A surface Al atom (bonded to 3 O, and to N of the adsorbate; 0.5 Å above the adsorbate-free surface's top heavy atom) beside reacted Ta(NMe2)5 (split into C8H24N4Ta (on Al and O) and C2H6N (on Al)) on bare α-Al2O3(0001) (coverage 0.73 per nm²) was studied in HSE06 ΔSCF on r2SCAN+rVV10 geometries (remark: its lab check passed, but had no case like this; other products may be lower), where its Al 2p3/2 chemical shift referenced to the substrate's own Al 2p3/2 line equals -1.34 eV.